| Compound | System | Method | Remark | Result |
|---|---|---|---|---|
| O at the coincidence interface of Mo(110) with N-terminated TiN(111) | one solute atom per 0.98 nm², matched at 14:13 surface cells, rotated by 0.8°, TiN strained by 0.2% and -2.7% | r2SCAN | not checked against measurements; an idealized interface, with no sites tried inside the TiN; the fracture surfaces are metastable | free-surface segregation energy from an interstitial site in bulk Mo (negative if bound), solute on the TiN fracture surface -0.41 eV |
| C at the Mo(110)/TaN(0001) coincidence interface with N-terminated WC-type TaN | Γ = 1/1.05 atoms/nm², 15:14 interface supercell, twisted by 0.4°, TaN lattice strained 1.4% and -0.7% | r2SCAN | not checked against measurements; an idealized interface, with no sites tried inside the TaN; the fracture surfaces are metastable | free-surface segregation energy from an interstitial site in bulk Mo (negative if bound), solute on the TaN fracture surface -0.41 eV |